First-principles data

- ordered TaW0.5Mo0.5(110) surface in P4mm, 9.0-Å-thick slab: DFT-PBEsol electronic DOS in a window of about ±0.2 eV centered on the Fermi energy 0.913 states/eV per atom
- La5Cu4Zn in P4/mmm, (101) surface, 14.1 Å film: vdW-DF electronic DOS in a window of about ±0.2 eV centered on the Fermi energy 0.919 states/eV per atom
- Ca2CuFeO3S, (100)-cut slab, ~8 Å thick, outermost Fe replaced by Mn: DFT-PBEsol electronic DOS in a window of about ±0.2 eV centered on the Fermi energy 0.264 states/eV per atom, spin polarization near the Fermi level -27.81 %, largest local magnetic moment (spin contribution) 3.074 Bohr magnetons
- Fe3Pt2Ni(110) surface in P4/mmm, 3.7-Å-thick slab: DFT-PBEsol electronic DOS in a window of about ±0.2 eV centered on the Fermi energy 1.030 states/eV per atom, largest local magnetic moment (spin contribution) 3.094 Bohr magnetons
- Au3Cu, (0001)-cut slab, t_film ≈ 12 Å, surface ∥ parent {0001}_hex, Ag replacing the outermost Au: DFT-r2SCAN (remark: doubtful) electronic DOS in a window of about ±0.2 eV centered on the Fermi energy 0.416 states/eV per atom
- SrMgLaIn, (110)-cut slab, ~14 Å thick, outermost In replaced by Hg: vdW-DF2 electronic DOS in a window of about ±0.2 eV centered on the Fermi energy 0.995 states/eV per atom
- NiCu3Al3(11-20) surface in R3m, 6.7-Å-thick slab: DFT (LDA) electronic DOS in a window of about ±0.2 eV centered on the Fermi energy 0.464 states/eV per atom
- WSnS2Se2 in Cm, isolated sheet, N = 2 layers: r2SCAN-L electronic DOS in a window of about ±0.2 eV centered on the Fermi energy 0.322 states/eV per atom
- W2CoNi(010) surface in C2/m, 6.9-Å-thick slab: DFT-HSE06 electronic DOS in a window of about ±0.2 eV centered on the Fermi energy 0.448 states/eV per atom, spin polarization near the Fermi level 6.49 %, largest local magnetic moment (spin contribution) 2.142 Bohr magnetons
- TaNb5W2 in I4/mmm: WC electronic DOS in a window of about ±0.2 eV centered on the Fermi energy 1.086 states/eV per atom
- Ti3PN in Cmcm: DFT-PBEsol electronic DOS in a window of about ±0.2 eV centered on the Fermi energy 0.435 states/eV per atom, G_Hill 126.3 GPa, VRH Young's modulus 314.7 GPa, ν_H 0.245, longitudinal wave velocity of the polycrystalline aggregate 8.572 km/s, v_t (polycrystal) 4.980 km/s
- La2Fe2P2N in C2/m: DFT-PBEsol electronic DOS in a window of about ±0.2 eV centered on the Fermi energy 0.712 states/eV per atom, G_Hill 73.41 GPa, VRH Young's modulus 185.8 GPa, ν_H 0.266, longitudinal wave velocity of the polycrystalline aggregate 5.782 km/s, v_t (polycrystal) 3.267 km/s